crystal	system	theory	remark	result
adsorbate-free Ir(111)	C atom (in C2H6N; bonded to 3 H and N; one of 2 alike) of the adsorbed product of the step Ta(NMe2)5 → Ta(NMe2)4* + NMe2*, surface concentration Γ = 0.98 nm⁻²	r2SCAN on r2SCAN+rVV10 geometries	the product may have lower forms	ground-state Bader charge of C 0.36 e; Bader charge on C in the core-hole state, including the charge of the hole -0.75 e; core-hole-induced increase in the adsorbate's Bader electron count (overestimates CT) 0.68; spread of initial-state C 1s binding-energy shifts over like sites (maximum minus minimum) 0.06 eV
TiN(111) with a complete NH monolayer at the would-be N positions	C atom (bonded to 3 H and Al; one of 3 alike) of intact adsorbed AlMe3, surface concentration Γ = 1.08 nm⁻²	r2SCAN on r2SCAN+rVV10 geometries	an idealized termination	ground-state Bader charge of C -0.68 e; spread of initial-state C 1s binding-energy shifts over like sites (maximum minus minimum) 0.08 eV
hydroxylated hexagonal La2O3(0001), with 10.0 OH per nm²	C atom (bonded to O and 2 C, and to O of the surface) of intact adsorbed hexafluoroacetylacetone (enol), coverage 0.83 per nm²	r2SCAN on r2SCAN+rVV10 geometries	one of several forms of this termination; the surface is metastable, as it has a lower form; a bond of the surface opens	ground-state Bader charge of C 1.18 e
bare Co(0001)	C atom (bonded to H and 2 C) of intact adsorbed PhSH, coverage 1.19 per nm²	r2SCAN on r2SCAN+rVV10 geometries	at best metastable, as a reacted form is lower	ground-state Bader charge of C -0.23 e; Bader charge on C in the core-hole state, including the charge of the hole -1.24 e; core-hole-induced increase in the adsorbate's Bader electron count (overestimates CT) 0.87
adsorbate-free Cu(100)	C atom (in C5MoO5; bonded to O and Mo) of reacted Mo(CO)6 (split into C5MoO5 (on Cu) and CO (on Cu)), surface concentration Γ = 0.99 nm⁻²	r2SCAN on r2SCAN+rVV10 geometries	other products may be lower; a charge-transfer final state, so the main line may lie higher	Bader charge on C in the core-hole state, including the charge of the hole 0.28 e; core-hole-induced increase in the adsorbate's Bader electron count (overestimates CT) 0.85
bare Al(111)	C atom (bonded to 3 H and N; one of 8 alike) of intact adsorbed Ti(NMe2)4, coverage 0.91 per nm²	r2SCAN on r2SCAN+rVV10 geometries	partly dissociated, with a bond stretched by over 18%	ground-state Bader charge of C 0.29 e; Bader charge on C in the core-hole state, including the charge of the hole -0.80 e; core-hole-induced increase in the adsorbate's Bader electron count (overestimates CT) 0.55; spread of initial-state C 1s binding-energy shifts over like sites (maximum minus minimum) 0.42 eV
hydroxylated wurtzite ZnO(0001), with 5.6 bridging OH per nm²	C atom (bonded to O and 2 C, and to O of the surface) of intact adsorbed acetylacetone (enol), coverage 0.92 per nm²	r2SCAN on r2SCAN+rVV10 geometries	the slab has an unscreened polarization field; at best metastable, as a reacted form is lower; a bond of the surface opens	ground-state Bader charge of C 1.09 e; Bader charge on C in the core-hole state, including the charge of the hole -0.02 e; core-hole-induced increase in the adsorbate's Bader electron count (overestimates CT) 0.77
adsorbate-free W(110)	C atom (bonded to H and 2 C, and to 2 W of the surface) of intact adsorbed Mo(C6H6)2, surface concentration Γ = 0.88 nm⁻²	r2SCAN on r2SCAN+rVV10 geometries	partly dissociated, with a bond stretched by over 18%	ground-state Bader charge of C -0.35 e; Bader charge on C in the core-hole state, including the charge of the hole -1.20 e; core-hole-induced increase in the adsorbate's Bader electron count (overestimates CT) 0.88